First-principles data

Task: estimate the rev-vdW-DF2 result for trigonal ZrHfSnS6 (P3m1, trigonal).
Answer: elastic stiffness constant C33 36.02 GPa, elastic stiffness constant C44 10.25 GPa, Poisson's ratio (Hill) 0.226 and hole effective mass mh* harmonically averaged over directions 0.759 mₑ

Q: What does DFT (r2SCAN) give for Mg3SnPb2As3Sb3 (Cm)?
A: The incompressibility is 39 GPa.

Task: estimate the DFT (r2SCAN) result for LuInSn2 (P4/nmm) (+4.5% shear strain between [110] and [001]).
Answer: density of states within about 0.2 eV of the Fermi energy 0.433 states/eV per atom, strain-induced change in total energy 2.199 meV per atom and shear component of the stress tensor 0.307 GPa

Q: What does hybrid DFT (HSE06) give for tetragonal MgBeSi2As4 (I-4, tetragonal) (-2% equibiaxial strain in (001)) (remark: doubtful)?
A: The electron effective mass m* is 0.31 mₑ.

Q: What does DFT (r2SCAN) give for cubic ordered RbCd0.5Zn0.5F3 (Fm-3m, cubic)?
A: The formation enthalpy is -2.78 eV per atom.

Q: What does PET-OMat-S (machine-learned potential) give for orthorhombic VCo4Ga3 (Cmmm, orthorhombic) (Cmmm chemical order, 42% hetero-pairs)?
A: The shear sound speed (polycrystalline) is 2.729 km s⁻¹ and the Debye temperature derived from elastic moduli is 397.9 K.

Task: estimate the DFT (PBEsol) result for tetragonal AgCu2Br4 (P-42m, tetragonal) (at 1 gigapascals).
Answer: R at 589 nm 8.165 %, refractive index at 589 nm 1.788, optical constant k at λ = 589 nm 0.124, refractive index at 193 nm 2.432 and optical constant k at λ = 193 nm 0.896

Task: estimate the hybrid DFT (HSE06) result for hexagonal Nb3Ni2 (P63/mmc, hexagonal) (remark: without LO-TO splitting).
Answer: highest phonon wavenumber at q = 0 (without LO–TO splitting) 277 cm^-1

Q: What does DFT-LDA give for orthorhombic BrI (Cmcm, orthorhombic) (-2% equibiaxial strain in (001))?
A: The electron effective mass m* is 0.88 mₑ.

Q: What does Stillinger-Weber (force field) give for monoclinic ordered Hg0.5Zn0.5S0.75Te0.25 (Cm, monoclinic)?
A: The G_VRH is 25.92 GPa, the Young's modulus (Voigt–Reuss–Hill average) is 69.34 GPa, the Poisson's ratio (Hill) is 0.338, the longitudinal wave speed cL in a polycrystal is 4.064 km s⁻¹, the shear sound speed (polycrystalline) is 2.013 km s⁻¹ and the Debye temperature derived from elastic moduli is 231.6 K.

Task: estimate the r²SCAN+D3(BJ) result for orthorhombic CO2 (Pnma, orthorhombic) (at 3 gigapascals).
Answer: softest optical mode frequency at q = 0 (negative if unstable) 61.62 cm^-1

Q: What does DFT (r2SCAN) give for tetragonal FePt6Cu (I4/mmm, tetragonal) (remark: doubtful: it includes the strain energy of another functional's geometry)?
A: The formation enthalpy is -0.20 eV per atom.

Q: What does DFT (r2SCAN) give for monoclinic MgCo2O3 (C2/m, monoclinic)?
A: The formation enthalpy is -1.72 eV per atom.

Q: What does hybrid DFT (HSE06) give for trigonal HfNbS4 (P-3m1, trigonal)?
A: The density of states within about 0.4 eV of the Fermi energy is 0.286 states/eV per atom.

Task: estimate the HLE17 result for orthorhombic AgHS (Aem2, orthorhombic).
Answer: hole effective mass mh* harmonically averaged over directions 0.754 mₑ

Task: estimate the DFT (PBEsol) result for tetragonal WCo3Si5 (I-4m2, tetragonal) (+0.8% equibiaxial strain in (001)).
Answer: cell volume per atom 13.2 Å^3/atom

Task: estimate the DFT (r2SCAN) result for tetragonal SnCd2S2Se (I4mm, tetragonal).
Answer: density of states within about 0.2 eV of the Fermi energy 0.115 states/eV per atom

Q: What does rVV10 give for trigonal Re2MoSe2Te4 (P3m1, trigonal)?
A: The net magnetization is 0.11 μB/atom.

Experimentally, Ga (Cmce) has a band gap of 0 eV (a metal, no gap).
Q: What does hybrid DFT (HSE06) give for cubic Ga (Pm-3n, cubic)?
A: The calculated Eg is 0.00 eV.

Task: estimate the DFT (r2SCAN) result for orthorhombic Co2Ni2Cu3 (Imm2, orthorhombic) (uniaxial [001] strain of -1%).
Answer: net magnetization 0.71 μB/atom

Q: What does DFT (r2SCAN) give for orthorhombic ZrV2C (Cmcm, orthorhombic) (+2.4% equibiaxial strain in (010))?
A: The cell volume per atom is 13.3 Å^3/atom.

Q: What does MACE-MPA-0 (machine-learned potential) give for rhombohedral KCd2Mg2As3 (R-3m, rhombohedral)?
A: The G_VRH is 15.09 GPa, the Young's modulus (Voigt–Reuss–Hill average) is 39.24 GPa, the elastic stiffness constant C11 is 62.33 GPa, the elastic stiffness constant C12 is 32.46 GPa, the elastic stiffness constant C13 is 19.48 GPa and the elastic stiffness constant C33 is 39.77 GPa.

Q: What does DFT-LDA give for triclinic C13H6S12 (P-1, triclinic)?
A: The hole effective mass mh* harmonically averaged over directions is 1.460 mₑ.

Task: estimate the DFT (PBEsol) result for orthorhombic ScNi2Al5 (Immm, orthorhombic) (keeping the LaNi2Al5 lattice).
Answer: density of states within about 0.2 eV of the Fermi energy 0.350 states/eV per atom